Within r²SCAN, VCsS2O8 in P-3 is found to have a cell parameter a of 4.898 Å and a lattice parameter c of 8.831 Å.
A neutral Ba vacancy (next to 8 Ba) in Ba5Sr4 in I4/mmm (27-atom cell, Ba-rich) was studied in HSE06 (remark: doubtful: it includes the strain energy of another functional's geometry), where its ΔE_f equals 0.90 eV.